Calculated properties

PET-OMAD-S (machine-learned potential) predicts that Ru₄AlSi₃ [Im3̄m, cubic] (remark: doubtful: the cell and its end members may not have kept one structure) has an energy of mixing from RuAl and RuSi in the Pm-3m structure of -54.34 meV/atom.